Simulation summary

HSE06-D3//r2SCAN+rVV10 predicts that SbI3 adsorbed on α-cristobalite SiO2(101) with 4.9 single silanols per nm² (coverage 0.61 per nm², intact) (remark: the same calculation in r2SCAN+rVV10 missed its lab check) has an adsorption energy E_ads (negative = exothermic) of -1.04 eV. r2SCAN+rVV10 predicts that GaN(10-10) with one OH on each top Ga and one H on each top N, with adsorbed SiH4 (coverage 1.01 per nm², intact) (remark: not checked against measurements) has an adsorption energy E_ads (negative = exothermic) of -0.33 eV. RPBE//rev-vdW-DF2 gives CH2CNH adsorbed on the (111) facet of CoSi2 with Si as the terminating layer (remark: the same calculation in rev-vdW-DF2 missed its lab check) an E_ads (negative if bound) of -1.35 eV and an E_f [CH4(g)/NH3(g)/H2(g) reference] of 3.07 eV. HSE06-D3//r2SCAN+rVV10 gives Zr(NMe2)4 adsorbed on amorphous InGaZnO4 with 6.9 OH per nm² (coverage 0.86 per nm², intact) (remark: not checked against measurements; one small patch, and a learned potential made the glass; the surface is metastable, as it has a lower form; at best metastable, as a reacted form is lower in r2SCAN+rVV10) an adsorption energy E_ads (negative = exothermic) of -2.69 eV. ωB97M-V//r2SCAN+rVV10 gives GeH4 adsorbed on single-layer WSe2 without a substrate (coverage 0.66 per nm², intact) (remark: not checked against measurements) an adsorption energy E_ads (negative = exothermic) of -0.24 eV. RPBE//rev-vdW-DF2 gives NbI3 adsorbed on the (10-12) facet of NbSi2 with Si as the terminating layer (remark: the same calculation in rev-vdW-DF2 missed its lab check; the surface itself rearranges) an E_ads (negative if bound) of -3.46 eV and a formation energy relative to Nb(s), HI(g) and H2(g) of -4.03 eV. rev-vdW-DF2 gives BH3(ads) on F-precovered Mo(110) with an F areal density of 10.7 × 10^14 cm⁻² (1.12 nm² cell) (remark: this method missed its lab check on clean surfaces; the layer rearranges into a higher form than its reference, and a lower one may exist; the layer has a lower arrangement that the search missed) an E_ads (negative if bound) of -2.53 eV and an adsorption energy penalty vs. the clean surface (positive = weaker binding) of 0.44 eV. r2SCAN+rVV10//rev-vdW-DF2 gives O2(ads) on CH2CHCHCH2-precovered Ru(0001) with a CH2CHCHCH2 areal density of 2.0 × 10^14 cm⁻² (1.02 nm² cell) (remark: the same calculation in rev-vdW-DF2 missed its lab check on clean surfaces; an adsorbed state may be short-lived) an E_ads (negative if bound) of -2.23 eV. r2SCAN+rVV10//rev-vdW-DF2 gives SiClF3* on the Ni-terminated δ-Ni2Si(100) surface (axes b < a < c) (remark: the same calculation in rev-vdW-DF2 missed its lab check) an E_ads (negative if bound) of -0.66 eV and a formation energy referenced to gas-phase HF, SiH4, HCl and H2 of -5.63 eV. HSE06-D3//r2SCAN+rVV10 gives Si2H6 on Si(100)-(2×1) with each dimer atom capped by a single H (coverage 0.85 per nm², intact) (remark: not checked against measurements) an adsorption energy E_ads (negative = exothermic) of -0.53 eV. RPBE//rev-vdW-DF2 predicts that AlHCl2 adspecies on the Al termination of CuAl2(001) (theta phase) (remark: the same calculation in rev-vdW-DF2 missed its lab check) has an E_ads (negative if bound) of -1.17 eV and a formation energy relative to Al(s), HCl(g) and H2(g) of -2.79 eV. RPBE//rev-vdW-DF2 predicts that SiBr2 adsorbed on silicon-terminated C54-TiSi2(111) after deposition of 17.6 at./nm² of silicon (1.36 nm² cell) (remark: the same calculation in rev-vdW-DF2 missed its lab check on clean surfaces; the surface itself rearranges; the layer rearranges into a lower form than its reference; the layer has a lower arrangement that the search missed; the search may have missed a lower arrangement of the layer) has an E_ads (negative if bound) of -2.26 eV. optB88-vdW//rev-vdW-DF2 predicts that RuI3 adsorbed on the (100) facet of RuAl with Al as the terminating layer (remark: the same calculation in rev-vdW-DF2 missed its lab check; some starts fell apart, so it may be short-lived) has an E_ads (negative if bound) of -5.76 eV and a formation energy relative to Ru(s), HI(g) and H2(g) of -4.35 eV. HSE06-D3//r2SCAN+rVV10 gives Mn(MeCp)(CO)3 adsorbed on hydroxylated α-Al2O3(0001), with 15.3 bridging OH per nm² (coverage 0.73 per nm², intact) (remark: not checked against measurements) an adsorption energy E_ads (negative = exothermic) of -0.92 eV. rev-vdW-DF2 gives HF adsorbed on Si-terminated tetragonal MoSi2(112) precovered with 14.5 F per nm² (1.24 nm² cell) (remark: this method missed its lab check on clean surfaces; the surface itself rearranges; an adsorbed state may be short-lived; the layer has a lower arrangement that the search missed; may include a further rebuilding of the surface) an E_ads (negative if bound) of -0.29 eV and an adsorption energy penalty vs. the clean surface (positive = weaker binding) of -0.03 eV. RPBE-D3//r2SCAN+rVV10 predicts that NH3 adsorbed on fluorinated wurtzite ZnO(10-10), with 11.9 F per nm² (coverage 0.75 per nm², intact) (remark: not checked against measurements; the surface is metastable, as it has a lower form; a bond of the surface opens) has an adsorption energy E_ads (negative = exothermic) of -1.29 eV.